Computed values

1. a free-standing (111) film of 3 cation layers cut from brookite (Pbca) TiO2, indexed on a 9.2 × 5.4 × 5.1 Å cell, bare: LDA on r2SCAN+rVV10 geometries (remark: not checked against measurements; these methods wrongly put other TiO2 phases below rutile) ΔE vs. bulk rutile (P42/mnm) 390.6 meV per cation, energy of the bulk counterpart above bulk rutile (P42/mnm) -31.7 meV per cation